Simulation summary

Ir(C2H4)2(acac) adsorbed on Ir(211) precovered with 4.4 Al per nm², 1.82 nm² cell, acac: acetylacetonate; rev-vdW-DF2 (remark: this method missed its lab check on clean surfaces; an adsorbed state may be short-lived); surface binding energy of the adsorbate, E_b (negative if bound) -2.90 eV
SiF2 adsorbed on Ru(0001) bearing a monolayer H overlayer in fcc hollows, adsorbed as the whole molecule, 0.99 per square nanometre; vdW-DF2 (remark: not checked against measurements; a bond of the surface opens); adsorption energy, negative when adsorption is favourable -1.22 eV
dicobalt hexacarbonyl tert-butylacetylene adsorbed on β-Si3N4(0001) with 6.0 F and 6.0 NH per nm², adsorbed as the whole molecule, 0.67 per square nanometre; rev-vdW-DF2//r2SCAN+rVV10 (remark: not checked against measurements); adsorption energy, negative when adsorption is favourable -0.73 eV
H2O on mono-H-terminated Ge(100)-(2×1), both dimer atoms carrying one H each, adsorbed as the whole molecule, 0.78 per square nanometre; HSE06-D3//r2SCAN+rVV10 (remark: not checked against measurements); adsorption energy, negative when adsorption is favourable -0.24 eV
SiMeCl3 adsorbed on bare W(110), adsorbed as the whole molecule, 0.88 per square nanometre; r2SCAN+rVV10 (remark: this method missed its lab check; at best metastable, as a reacted form is lower in r2SCAN+rVV10); adsorption energy, negative when adsorption is favourable -0.78 eV
GeH4 on an a-SiO2 surface with an OH density of 4.1 nm⁻², adsorbed as the whole molecule, 0.69 per square nanometre; RPBE-D3//r2SCAN+rVV10 (remark: the same calculation in r2SCAN+rVV10 missed its lab check; one small patch, and a learned potential made the glass; the surface is metastable, as it has a lower form); adsorption energy, negative when adsorption is favourable -0.32 eV
CO on the bare cobalt (0001) surface, adsorbed as the whole molecule, 1.19 per square nanometre; r2SCAN+rVV10 (remark: this method missed its lab check); adsorption energy, negative when adsorption is favourable -1.86 eV
SiMe3Cl adsorbed on amorphous Si2N2O with 1.7 NH2, 3.4 OH and 3.4 NH per nm², adsorbed as the whole molecule, 0.85 per square nanometre; r2SCAN+rVV10 (remark: not checked against measurements; one small patch, and a learned potential made the glass; the surface is metastable, as it has a lower form); adsorption energy, negative when adsorption is favourable -0.58 eV
SiH3(NEt2) adsorbed on TiN(111), with a full layer of NH in the places of the next N, adsorbed as the whole molecule, 1.08 per square nanometre; vdW-DF2 (remark: not checked against measurements; an idealized termination); adsorption energy, negative when adsorption is favourable -0.52 eV
MoOI4 on the Mo/Si-terminated (110) surface of tetragonal MoSi2; optB88-vdW//rev-vdW-DF2 (remark: the same calculation in rev-vdW-DF2 missed its lab check); surface binding energy of the adsorbate, E_b (negative if bound) -6.41 eV; ΔE_f [Mo(s), HI(g), H2O(g), H2(g) reference] -7.74 eV
NH2 on unpassivated In0.5Ga0.5As(110), adsorbed as the whole molecule, 0.69 per square nanometre; HSE06-D3//r2SCAN+rVV10 (remark: the same calculation in r2SCAN+rVV10 missed its lab check; the alloy is an ordered stand-in); adsorption energy, negative when adsorption is favourable -1.82 eV
hexafluoroacetylacetone (enol) adsorbed on Si(111), with one H on each top Si atom, adsorbed as the whole molecule, 0.87 per square nanometre; RPBE-D3//r2SCAN+rVV10 (remark: not checked against measurements; at best metastable, as a reacted form is lower in r2SCAN+rVV10); adsorption energy, negative when adsorption is favourable -0.29 eV
Cl atom adsorbed on Rh(111) at a Si precoverage of 15.9 nm⁻², slab area 1.01 × 10⁻¹⁴ cm² per cell; rev-vdW-DF2 (remark: this method missed its lab check on clean surfaces); surface binding energy of the adsorbate, E_b (negative if bound) -2.83 eV; change in adsorbate binding energy from the clean surface (positive = weakened, negative = strengthened) 0.77 eV
acetylacetone (enol) adsorbed on aminated monoclinic HfO2(001), with 3.8 bridging NH2 and 3.8 bridging OH per nm², coverage 0.95 per nm², intact; rev-vdW-DF2//r2SCAN+rVV10 (remark: not checked against measurements; the surface is metastable, as it has a lower form; at best metastable, as a reacted form is lower in r2SCAN+rVV10); adsorption energy, negative when adsorption is favourable -0.57 eV
cyclo[CH2CH2CH2CH2CH2] surface species on copper (111); RPBE//rev-vdW-DF2 (remark: the same calculation in rev-vdW-DF2 missed its lab check); surface binding energy of the adsorbate, E_b (negative if bound) 0.31 eV; formation energy with CH4(g) and H2(g) as reference states 4.41 eV
Si2H6 on Mo(110) with 8.9 preadsorbed Cl atoms per nm², slab area 1.12 × 10⁻¹⁴ cm² per cell; optB88-vdW//rev-vdW-DF2 (remark: the same calculation in rev-vdW-DF2 missed its lab check on clean surfaces; an adsorbed state may be short-lived); surface binding energy of the adsorbate, E_b (negative if bound) -0.41 eV
GaEt3 adsorbed on bare anatase TiO2(101), adsorbed as the whole molecule, 0.86 per square nanometre; RPBE-D3//r2SCAN+rVV10 (remark: not checked against measurements); adsorption energy, negative when adsorption is favourable -1.28 eV
SiF2 adsorbed on hydroxylated monoclinic ZrO2(-111), with 4.5 bridging OH per nm², coverage 0.75 per nm², intact; r2SCAN+rVV10 (remark: not checked against measurements; a bond of the surface opens); adsorption energy, negative when adsorption is favourable -2.27 eV
Co(Me-amd)2 adsorbed on Al/Co-terminated CoAl(110), Me-amd: N,N'-dimethylacetamidinate; RPBE//rev-vdW-DF2 (remark: the same calculation in rev-vdW-DF2 missed its lab check); surface binding energy of the adsorbate, E_b (negative if bound) -0.70 eV; ΔE_f [Co(s), CH4(g), NH3(g), H2(g) reference] 11.54 eV
Ta(N(CH3)2)5 adsorbed on N-terminated ε-TaN(10-11); rev-vdW-DF2 (remark: this method missed its lab check; some starts fell apart, so it may be short-lived); surface binding energy of the adsorbate, E_b (negative if bound) -2.66 eV; ΔE_f [Ta(s), CH4(g), NH3(g), H2(g) reference] 5.86 eV
adsorbed HfCl4 on β-Ga2O3(010) after fluorination to 2.9 terminal plus 8.7 bridging F per nm², adsorbed as the whole molecule, 0.73 per square nanometre; RPBE-D3//r2SCAN+rVV10 (remark: not checked against measurements; the surface is metastable, as it has a lower form; at best metastable, as a reacted form is lower in r2SCAN+rVV10; a bond of the surface opens); adsorption energy, negative when adsorption is favourable -0.78 eV
SiHCl3 on unpassivated RuAl(110), adsorbed as the whole molecule, 1.00 per square nanometre; rev-vdW-DF2 (remark: the same calculation in r2SCAN+rVV10 missed its lab check; at best metastable, as a reacted form is lower in r2SCAN+rVV10); adsorption energy, negative when adsorption is favourable -0.77 eV
CH3NH2 adsorbed on Al-terminated Al3Ta(110); r2SCAN+rVV10//rev-vdW-DF2 (remark: the same calculation in rev-vdW-DF2 missed its lab check); surface binding energy of the adsorbate, E_b (negative if bound) -1.19 eV; formation energy relative to CH4(g), NH3(g) and H2(g) -0.04 eV
CF2 on clean NiSi(010) (Pnma setting, b the shortest axis), adsorbed as the whole molecule, 0.89 per square nanometre; r2SCAN+rVV10 (remark: not checked against measurements; the thin slab distorts; the surface is metastable, as it has a lower form; at best metastable, as a reacted form is lower in r2SCAN+rVV10; a bond of the surface opens); adsorption energy, negative when adsorption is favourable -2.78 eV